Computed values

Formula & Symmetry & Method & Result \\
\hline
Fe$_2$CoNi$_8$ & #12 & r2SCAN & enthalpy of formation -0.07 eV atom⁻¹ \\
PdSiSe & Pca21 & Meep, on r2SCAN with the gap of HSE06 & wire-grid polarisation extinction ratio for 248 nm light 23.6 dB; wire-grid transmittance T at λ = 248 nm 45 % \\